First-principles data

monoclinic Hf4MgS8 [C2/m], neutral sulfur vacancy (V(S)) (site 1 of 3), 26-atom supercell, referenced to the pure elements by PET-OMat-S (machine-learned potential) → formation energy 3.90 eV
V3Cr2 [I4/mmm], (001) surface, 21.8 Å film by GGA-PBEsol → density of states within about 0.2 eV of the Fermi level 1.069 states/eV per atom